First-principles data

Formula & Case & Theory & Remark & Mean static electronic polarizability [Å³] \\
\hline
gaseous MoO2(NEt2) & name: (diethylamido)dioxomolybdenum & ωB97M-V without VV10//ωB97X-D3(BJ) & not checked against measurements & 15.7 \\
gaseous Mo(CO)5(N2) & name: pentacarbonyl(dinitrogen)molybdenum & ωB97M-V without VV10//ωB97X-D3(BJ) & not checked against measurements & 21.2 \\